First-principles data

orthorhombic Ge9Sn (space group Imm2, No. 44) by SevenNet-l3i5 (machine-learned potential) -> volume 24.8 Å³/atom
monoclinic Mo4S3Se3Te2 (space group Pm, No. 6) by PBE+D3(BJ) -> volume 19.8 Å³/atom